DFT results

DFT (r2SCAN) run on CaCo2In9 [P6/mmm, No. 191] finished: Ca 3d projected DOS at the Fermi level (states/eV per Ca atom) = 0.21, Co 3d projected DOS at the Fermi level (states/eV per Co atom) = 0.69, In 5s projected DOS at the Fermi level (states/eV per In atom) = 0.056, In 5p projected DOS at the Fermi level (states/eV per In atom) = 0.14
r2SCAN+U run on CuZnRhO4 [Imma, No. 74] finished: Cu 3d projected DOS at the Fermi level (states/eV per Cu atom) = 0.086, Zn 3d projected DOS at the Fermi level (states/eV per Zn atom) = 0.029, Rh 4d projected DOS at the Fermi level (states/eV per Rh atom) = 0.96, O 2p projected DOS at the Fermi level (states/eV per O atom) = 0.22
DFT (r2SCAN) run on RhSi4 [P3_121, No. 152] finished: Rh 4d projected DOS at the Fermi level (states/eV per Rh atom) = 0.16, Si 3p projected DOS at the Fermi level (states/eV per Si atom) = 0.25
DFT (r2SCAN) run on Mg5Pd2 [P6_3/mmc, No. 194] finished: Pd 4d projected DOS at the Fermi level (states/eV per Pd atom) = 0.11
DFT (r2SCAN) run on HfZr3Bi2As2 [P3m1] finished: Hf 5d projected DOS at the Fermi level (states/eV per Hf atom) = 0.44, Zr 4d projected DOS at the Fermi level (states/eV per Zr atom) = 0.49, Bi 6s projected DOS at the Fermi level (states/eV per Bi atom) = 0.005, Bi 6p projected DOS at the Fermi level (states/eV per Bi atom) = 0.039, As 4s projected DOS at the Fermi level (states/eV per As atom) = 0.001, As 4p projected DOS at the Fermi level (states/eV per As atom) = 0.021
DFT (r2SCAN) run on DyPd2Ga [Pnma, No. 62] finished: Dy 5d projected DOS at the Fermi level (states/eV per Dy atom) = 0.71, Pd 4d projected DOS at the Fermi level (states/eV per Pd atom) = 0.21, Ga 4s projected DOS at the Fermi level (states/eV per Ga atom) = 0.069, Ga 4p projected DOS at the Fermi level (states/eV per Ga atom) = 0.65
DFT (r2SCAN) run on Ni7ZnSb2As2 [I4/mmm, No. 139] finished: Ni 3d projected DOS at the Fermi level (states/eV per Ni atom) = 0.69, Zn 3d projected DOS at the Fermi level (states/eV per Zn atom) = 0.031, Sb 5s projected DOS at the Fermi level (states/eV per Sb atom) = 0.069, Sb 5p projected DOS at the Fermi level (states/eV per Sb atom) = 0.36, As 4s projected DOS at the Fermi level (states/eV per As atom) = 0.020, As 4p projected DOS at the Fermi level (states/eV per As atom) = 0.38
DFT (r2SCAN) run on Ce3Ni6Si2 [Im-3m, No. 229] finished: Ce 5d projected DOS at the Fermi level (states/eV per Ce atom) = 0.57, Ce 4f projected DOS at the Fermi level (states/eV per Ce atom) = 1.65, Ni 3d projected DOS at the Fermi level (states/eV per Ni atom) = 0.40, Si 3p projected DOS at the Fermi level (states/eV per Si atom) = 0.32